Within PBEsol on r2SCAN+rVV10 geometries, an unsupported ultrathin film of rutile-phase TiO<sub>2</sub> (P42/mnm) consisting of 4 cation planes parallel to (110) (-2% equibiaxial strain, adsorbate-free) (remark: not checked against measurements; these methods wrongly put other TiO2 phases below rutile) is found to have an energy relative to the bulk rutile (P42/mnm) phase without strain of 169.4 meV per cation and an energy of the equally strained crystal that it was cut from relative to the bulk rutile (P42/mnm) phase without strain of 44.0 meV per cation.